Compound	System	Theory	Remark	q(E_F = E_VBM), a-La₂O₃ [e]	Most stable charge state when E_F lies at the CBM of a-La₂O₃ [e]
interstitial H atom in the vicinity of the a-La₂O₃/a-SiO₂ interface	layer: amorphous La₂O₃, distance from interface 1: 3.1 Å, bonded atoms: 1 La + 1 O (charge +1), 3 La (charge -1)	TASK	one site in one model; shallow levels aren't counted	1	-1